{"formula": "Ag2CdSiTe2Se2 (001)", "sg": "C2, #5", "case": "a half-occupied layer of Cd termination above Te, from the bulk band edges", "xc": "r2SCAN+rVV10", "E_vac − E_CBM [eV]": 4.5}
{"formula": "L10 MnIr", "case": "dilute Mg dopant", "xc": "r²SCAN", "remark": "it replaces Mn; with a chemical potential of -0.91 eV for the replaced atom", "ΔH_sol (elemental solute reference) [eV]": -0.13}
{"formula": "alpha-silicon nitride", "sg": "P31c, #159", "case": "magnesium incorporated on the silicon sublattice, 6c position, (x, y, z) = (0.09, 0.83, 0.29)", "xc": "HSE06", "remark": "further charges may be stable", "E_ZPL (electron capture, initial charge -1) [eV]": 4.62, "relaxation energy E_rel (electron capture, initial charge -1) [eV]": 0.87, "average phonon energy for electron capture in charge state -1 [meV]": 94, "Huang–Rhys factor (lower bound) for electron capture in the -1 charge state": 9.3, "classical electron capture barrier ΔE_b (initial charge -1) [eV]": 4.01, "luminescence band maximum for radiative capture of an electron by the defect with charge -1 [eV]": 3.75}
{"formula": "Ag2BeSnSe4", "sg": "I-4, #82", "case": "neodymium incorporated on the silver sublattice, 2c position, (x, y, z) = (0, 0.5, 0.25)", "xc": "r2SCAN+rVV10 with HSE06 band edges", "remark": "further charges may be stable; 4f levels left out", "(2+/+) level relative to the valence band maximum [eV]": 1.03, "(2+/+) level's depth below the conduction band minimum [eV]": 0.41, "(+/0) level relative to the valence band maximum [eV]": 1.05, "(+/0) level's depth below the conduction band minimum [eV]": 0.38}
{"formula": "Ba2AsSe3Br", "sg": "Pnma", "case": "F on Se's site, site 8d at 0.21 0.0 0.42", "xc": "r2SCAN+rVV10 with HSE06 band edges", "no-phonon line energy for hole trapping by the defect in charge state -1 [eV]": 1.51, "E_rel (h⁺ capture at q = -1) [eV]": 0.58, "⟨ħω⟩ (h⁺ capture, initial q = -1) [meV]": 17, "classical activation energy for non-radiative capture of a hole by the defect with charge -1 [eV]": 0.37, "luminescence band maximum for radiative capture of a hole by the defect with charge -1 [eV]": 0.93, "emission linewidth at 300 K for hole capture by the -1 charge state [eV]": 0.42}
{"formula": "Ti2Cu3 (101)", "sg": "P4/nmm, #129", "case": "TiCu termination above TiCu and 2 Cu", "xc": "r²SCAN", "μ_loc (topmost Ti atoms) [μ_B]": 1.19}
{"formula": "LaAg8Al4", "sg": "I4/mmm", "case": "(110) surface, ending in 2 Al over 2 Ag and, on the other side, ending in 2 Ag over 2 Ag and LaAl2", "xc": "r²SCAN", "average surface energy [J m⁻²]": 1.17, "tensile surface stress averaged over both faces and all in-plane directions [N/m]": 1.0}
{"formula": "gallium arsenide", "case": "oxygen incorporated on the arsenic sublattice next to nitrogen incorporated on the arsenic sublattice", "xc": "HSE06", "remark": "the host may rearrange around N_As–O_As(-1); shallow levels aren't counted", "q_min (most negative stable charge) [e]": -1}
{"formula": "Cd4BeS5", "sg": "I-4, #82", "case": "missing cadmium atom", "xc": "r2SCAN with HSE06 band edges", "remark": "further charges may be stable", "E_ZPL (electron capture, initial charge -1) [eV]": 1.33, "relaxation energy E_rel (electron capture, initial charge -1) [eV]": 0.52, "average phonon energy for electron capture in charge state -1 [meV]": 19, "Huang–Rhys factor (lower bound) for electron capture in the -1 charge state": 27.2, "classical electron capture barrier ΔE_b (initial charge -1) [eV]": 0.32, "luminescence band maximum for radiative capture of an electron by the defect with charge -1 [eV]": 0.81}
{"formula": "LaY3O6 (100)", "sg": "Ia-3, #206", "case": "a half-occupied layer of O termination above a half-occupied layer of Y, Y, 2 O, a half-occupied layer of O and 2 O, from the bulk band edges", "xc": "HSE06", "E_vac − E_CBM [eV]": 1.6}
{"formula": "NiVSe4", "sg": "Cm, #8", "xc": "r2SCAN+rVV10", "vertical distance between the top and bottom atoms of a layer [Å]": 2.93, "interlayer distance in the bulk crystal [Å]": 5.67, "shortest interlayer contact [Å]": 3.42}
{"formula": "strontium gallium tantalate", "sg": "I4/m, #87", "case": "missing oxygen atom, at (0, 0, 0.25) on a 4e lattice site", "xc": "r2SCAN with HSE06 band edges", "remark": "further charges may be stable", "no-phonon line energy for hole trapping by the defect in charge state 0 [eV]": 3.45, "E_rel (h⁺ capture at q = 0) [eV]": 1.70, "⟨ħω⟩ (h⁺ capture, initial q = 0) [meV]": 42, "lower limit on the Huang–Rhys factor for hole capture by a center of charge 0": 40.3, "classical activation energy for non-radiative capture of a hole by the defect with charge 0 [eV]": 0.45, "luminescence band maximum for radiative capture of a hole by the defect with charge 0 [eV]": 1.75}
{"formula": "Ag2In2Se3S (001)", "sg": "C2, #5", "case": "Ag termination above Se, from the bulk band edges", "xc": "HSE06", "ionization potential (IP) [eV]": 6.0}
{"formula": "TlReOCl4", "sg": "C2/m, #12", "xc": "r2SCAN+rVV10", "layer exfoliation energy [meV Å⁻²]": 15.8, "exfoliation energy E_exf [meV per atom]": 63, "ionization potential of the 2D sheet [eV]": 6.66}
{"formula": "PrCr2B6", "sg": "Immm, #71", "case": "neutral missing praseodymium atom, under praseodymium-rich conditions", "xc": "r²SCAN", "ΔE_f [eV]": 3.6}
{"formula": "CdSnSbP", "sg": "Cc, #9", "case": "carbon incorporated on the antimony sublattice, in the growth limit that most favours this defect", "xc": "r2SCAN+rVV10 with HSE06 band edges", "E_form (E_F at midgap) [eV]": 3.14}